Computed values

Boltzmann equation in r2SCAN gives MgCd2Sb2 (P42/nmc) (temperature: 300) a r2SCAN direction-averaged lattice thermal conductivity κ_L at 300 K of 0.70 W/mK, a r2SCAN BTE phonon thermal conductivity κ_ph in the direction of poorest heat conduction at 300 K of 0.61 W/mK, a ratio of largest to smallest principal lattice thermal conductivity at 300 K from the phonon Boltzmann equation at the r²SCAN level of 1.22, an average frequency-normalised phonon linewidth at 300 K (Boltzmann transport, r2SCAN) of 6.51 % and a relative coherence contribution to the lattice thermal conductivity at 300 K (BTE, r2SCAN) of 31.49 %.